Q: What does r²SCAN give for monoclinic Ta30N49 [Cm, No. 8]?
A: The shear modulus is 104 GPa and the Young's modulus is 273 GPa.

Task: estimate the r2SCAN+rVV10 result for a (10-3)-oriented surface of monoclinic Mg2Cd5Zn2S9 [C2, No. 5].
Answer: ionization potential 6.39 eV

Q: What does r²SCAN give for monoclinic KMg2V4Si8O24 [C2/m, No. 12]?
A: The volume is 11.9 Å³ per atom.

Task: estimate the r²SCAN result for a (001)-oriented surface of monoclinic Li2As7Te12 [Cm, No. 8].
Answer: surface energy 0.07 J/m²